Within MACE-MPA-0 (machine-learned potential), Pb2ZrSnO6 (space group P4mm, no. 99) is found to have a ΔE relative to Pmm2 of -5.00 meV atom⁻¹.
Within GGA-PBE, SiSn (space group P3m1, no. 156) is found to have a ΔEf of 0.20 eV per atom.
ScTaPd6 (space group P4/mmm) (+4.5% uniaxial strain along [001], other dimensions held) was studied in PW91 (remark: doubtful), where its DOS within ~0.2 eV of EF equals 0.253 states/eV per atom.
Within PBE+D3, beta-quartz germanium(IV) oxide is found to have a ΔEf of -1.45 eV per atom. Experimentally, GeO2 (phase not stated) has a formation enthalpy of -551 kJ/mol, or -1.9 eV/atom (298 K).
Within rev-vdW-DF2, CdGe2I6 (space group P-3m1, no. 164) (+2.25% shear deformation between [11-20] and [1-100]) is found to have a directional harmonic mean hole mass ⟨1/mh*⟩⁻¹ of 1.067 m_e, an energy relative to the unstrained structure of 0.788 meV atom⁻¹ and a shear stress of 0.304 GPa.
A 2D sheet of MoReSe4 (using the MoReS4 cell parameters) was studied in GGA-PBE, where its DOS within ~0.2 eV of EF equals 0.370 states/eV per atom.
Within GGA-PBEsol, CoPd (space group Pm-3m, no. 221) is found to have a total magnetic moment per atom of 1.13 μB per atom. In the lab, CoPd (phase not stated) shows a saturation moment per atom of 1.16 μB.
Within GGA-PBE, Li2Cr3SeO8 (space group R-3m, no. 166) is found to have a total magnetic moment per atom of 0.57 μB per atom.
Within CHGNet 0.3.0 (machine-learned potential), L12 MgAg3 (space group Pm-3m) (remark: without LO-TO splitting) is found to have a maximum zone-center phonon frequency (no LO-TO splitting) of 155 1/cm.
SrMgOTe (space group Cmcm, no. 63) was studied in SevenNet-l3i5 (machine-learned potential) (remark: without LO-TO splitting), where its maximum zone-center phonon frequency (no LO-TO splitting) equals 621 1/cm.
A 2D sheet of CrGaS2Cl2 (using the CrGaS2Br2 cell parameters) was studied in RPBE, where its CBM depth below vacuum equals 6.13 eV.
high-temperature clinoenstatite (magnesium metasilicate) (+1.5% (001) biaxial strain) was studied in r²SCAN, where its energy relative to the unstrained structure equals 2.807 meV atom⁻¹ and its avg. in-plane stress (+ = tension) equals 3.054 GPa.
Within DFT-LDA, Ti2CN (space group R-3m) (+2.25% biaxial strain in the (0001) plane, other dimensions held) is found to have a computed bandgap energy of 0.00 eV.
Within GGA-PBEsol, W2TeO9 (space group Cm, no. 8) (remark: doubtful: it includes the strain energy of another functional's geometry) is found to have an energy relative to the Cmmm ordering of -9.365 meV atom⁻¹.
Within PBE+D3(BJ), Au5Sb (space group R32) (-0.8% biaxial strain in the (0001) plane) is found to have a DOS within ~0.2 eV of EF of 0.316 states/eV per atom.
Within DFT-LDA, Mn3Pt (space group P63/mmc) is found to have a DOS at the Fermi level of 0.484 states/eV per atom.